Simulation summary

[PET-OMAD-S (machine-learned potential)] ZrHf₂B₆ in P6/mmm: isotropic shear modulus μ (Hill approximation) = 207.5 GPa, Young's modulus (Voigt–Reuss–Hill average) = 477.8 GPa, single-crystal elastic constant C11 = 536.1 GPa, single-crystal elastic constant C12 = 52.38 GPa, single-crystal elastic constant C13 = 130.3 GPa, single-crystal elastic constant C33 = 367.4 GPa
[r2SCAN meta-GGA] Ba₂Zn₃ in R-3m: formation enthalpy = -0.11 eV per atom
[HSE06 hybrid DFT] β-GaN: calculated min. direct gap = 2.999 eV [observed: band gap 3.3 eV (zincblende, 0 K, direct)]
[optPBE-vdW] B₂NAs in P-4m2, +0.8% uniaxial strain along [001]: elastic strain energy = 0.720 meV atom⁻¹, stress along the uniaxial loading direction (positive for tension) = 3.069 GPa
[r2SCAN meta-GGA] LaLuCN₂O₂ in P3m1 (remark: doubtful): harmonic mean of the directional hole effective masses = 1.799 m₀
[r2SCAN+D3(BJ)] AgBiOSe in P4/nmm (remark: without LO-TO splitting): highest-frequency Γ mode without LO–TO splitting = 418 cm^-1
[DFT (PBEsol)] MgLaPd₂ in R-3m: atomic volume = 21.1 A^3/atom
[HSE12s] Ag2Ga5Al in I4/mmm: density of electronic states g(E) within roughly 0.2 eV on either side of the Fermi level = 0.369 states/eV per atom
[sX-LDA] Sb₅AlN₃P₃ in P3m1 (remark: doubtful: the gap is so narrow that the bands may be crossed or inverted): calculated energy band gap = 0.11 eV
[PET-OMAD-S (machine-learned potential)] Nb₂Ta₄Mo₃ in P-3m1: formation enthalpy = -0.09 eV per atom
[r2SCAN meta-GGA] ordered Ba₀.₅Ca₀.₅Ag₂S₂ in C2/m: formation enthalpy = -1.04 eV per atom
[DFT (PBEsol)] AgHgBi₂As₂ in Pm: calculated energy band gap = 0.00 eV
[DFT (PBEsol)] ZnSe, -3% uniaxial strain along [001] (remark: doubtful): average high-frequency dielectric constant = 7.440, static refractive index n(0) averaged over directions = 2.728 [observed: unstrained ZnSe (F-43m): refractive index 2.4 (infrared); unstrained ZnSe (cubic, F-43m): electronic permittivity 5.9]
[HSE06 hybrid DFT] VMo₃N₄ in P-3m1: calculated energy band gap = 0.00 eV
[DFT-LDA] RbLiSe in P4/nmm: formation enthalpy = -1.35 eV per atom
[PBEsol+DMFT] Pd2Si in R-3m: largest long-lived d-shell local moment in the paramagnetic state = 0.018 μB, instantaneous d-shell moment (maximum over sites) = 0.743 μB, quasiparticle mass enhancement 1/Z = 1.018
[AK13] NaLi2Ac3Sb3H3 in R3: calculated energy band gap = 1.44 eV
[HSE06 hybrid DFT] Li₂CdSiSe₂Te₂ in Fmm2: atomic volume = 27.1 A^3/atom
[DFT (PBEsol)] Sn₂CN₄ in Aea2, +2.4% uniaxial strain along [001]: elastic strain energy = 2.677 meV atom⁻¹, stress along the uniaxial loading direction (positive for tension) = 1.896 GPa
[DFT (PBEsol)] ordered Cs₀.₅Rb₀.₅Se in Pmc2₁, on the lattice of CsRbTe2: average high-frequency dielectric constant = 4.145, static refractive index n(0) averaged over directions = 2.036
[HSE06 hybrid DFT] reidite (ZrSiO₄) in I4₁/a: calculated energy band gap = 5.95 eV [observed: ZrSiO4 (amorphous): band gap 6.0 eV]
[PET-OMat-S (machine-learned potential)] AuGa₇ in Fm-3m: lowest optical-branch frequency at the BZ center (negative for an imaginary mode) = -33.65 cm^-1
[r2SCAN+rVV10] In₂MnSnS₄ in I-42m: formation enthalpy = -0.61 eV per atom
[PET-OMat-S (machine-learned potential)] ordered BeS₀.₅Se₀.₅ in P-4m2, at 4 GPa: mean phonon thermal conductivity κph at a temperature of 300 K = 101.3 W/mK, phonon thermal conductivity perpendicular to the c-axis at 300 K = 112.4 W/mK, κL,c(300 K) = 79.07 W/mK, average lattice thermal conductivity of the isotopically pure crystal at 300 K = 144.0 W/mK
[vdW-DF3-opt1] TiMo3S2Se6 in P3m1, -4.5% biaxial strain in the (0001) plane: density of electronic states g(E) within roughly 0.4 eV on either side of the Fermi level = 0.248 states/eV per atom
[r2SCAN+D3(BJ)] wurtzite BeSe in P6₃mc: atomic volume = 17.0 A^3/atom
[r2SCAN meta-GGA] Ta₃Al₅ in Fmm2: λep = 0.684, average distance an electron travels between collisions at 300 K = 2.823 nm
[HSE06 hybrid DFT] Ti2CuPd5 in I4/mmm (remark: doubtful: the cell and its end members may not have kept one structure): enthalpy of mixing ΔH_mix from the Pm-3m end members TiPd₃ and TiCu₃ = -32.81 meV atom⁻¹
[r2SCAN meta-GGA] BaSrH₃Br in C2/m: mass density = 4.272 g/cm3, mean nearest-neighbour distance = 2.654 Å, a-axis length = 16.60 Å, length of lattice vector b = 4.295 Å, unit-cell parameter c = 7.494 Å, cell angle beta (conventional cell) = 116.4 degrees
[r2SCAN+D3(BJ)] Y₃TaSe₇ in Cmcm (remark: doubtful): conduction-band effective mass = 0.50 m₀
[PET-OMAD-S (machine-learned potential)] Sn8Si7C in R3m: formation enthalpy = 0.30 eV per atom
[optPBE-vdW] Sn2Zn2Se3Te in Cm (remark: doubtful): conduction-band effective mass = 0.24 m₀